Simulation summary

rock salt Ga0.75Sc0.25N with Al on 8.33% of the cation sites, stress-free, one quasi-random Ga32Sc12Al4N48 cell by DFT-LDA (remark: the same calculation in r2SCAN+rVV10 missed its lab check) → energy relative to the wurtzite phase 404.7 meV per formula unit
gas-phase reaction Bi(OtBu)3 + H2O → Bi(OH)(OtBu)2 + tBuOH by PBE0-D3(BJ) → magnitude of the transition state's imaginary frequency 436 cm-1, O-H distance in the transition state (breaking bond) 1.328 Å, Bi-O distance in the transition state (breaking bond) 2.281 Å, O-H distance in the transition state (forming bond) 1.106 Å, Bi-O distance in the transition state (forming bond) 2.313 Å
amorphous In-Ga-Zn-O (In:Ga:Zn = 2:1:2), Ga atom (neighbours O at 1.91, 1.93, 2.03 and 2.04 Å; H at 1.75 Å; nearest metal In at 2.95 Å; 1.58 Å from the defect) at an O vacancy holding one H (charge 0; as H on metal; the missing O was bonded to 2 In and 1 Ga; nearest metals Ga at 1.6 Å, In at 1.8 Å, In at 3.2 Å, Ga at 3.2 Å and Zn at 3.5 Å) by LAK on r²SCAN geometries (remark: a learned potential made the glass; this form is never the stable one in HSE06) → net s spin on the atom (in its PAW sphere) -0.005 electrons, net p spin on the atom (in its PAW sphere) 0.005 electrons, net d spin on the atom (in its PAW sphere) 0.013 electrons
Y-substituted wurtzite AlN (8.33% cation-site substitution), single-domain (0001) epitaxial film, -1% biaxial strain, alloy modeled by one Al44Y4N48 SQS by r2SCAN meta-GGA (remark: not checked against measurements) → piezoelectric constant e33 1.47 C/m², piezoelectric constant e31 -0.70 C/m², piezoelectric constant e15 -0.41 C/m², piezoelectric constant e31,f of a clamped film -1.19 C/m²